Calculated properties

crystal  symmetry  method  result
tetragonal ScRu$_{2}$Si$_{2}$  #139  DFT (r2SCAN)  plasma frequency 4.60 eV; root mean square (RMS) electron velocity on the Fermi surface 5.22 ×10⁵ m/s; ρλ 12.7 ×10⁻¹⁶ Ω m²; lowest plasma frequency ω$_{p}$ 4.26 eV; ω$_{p}$,max 5.21 eV; product of bulk resistivity and mean free path (ρ$_{0λ}$) along the optimal axis 9.73 ×10⁻¹⁶ Ω m²
monoclinic BaNiFeF$_{7}$  #9  r2SCAN+U  net magnetization 0.00 Bohr magnetons per atom
Ni5Cu7  C2/m  DFT (r2SCAN)  plasma frequency 2.81 eV; root mean square (RMS) electron velocity on the Fermi surface 2.17 ×10⁵ m/s; ρλ 15.9 ×10⁻¹⁶ Ω m²; lowest plasma frequency ω$_{p}$ 2.53 eV; ω$_{p}$,max 2.98 eV; product of bulk resistivity and mean free path (ρ$_{0λ}$) along the optimal axis 14.9 ×10⁻¹⁶ Ω m²
rhombohedral KTl(BH$_{4}$)$_{2}$  #166  r2SCAN shifted to the HSE06 gap with spin–orbit coupling  n$_{o}$(589 nm) 1.76; RI at 589 nm (along c) 1.75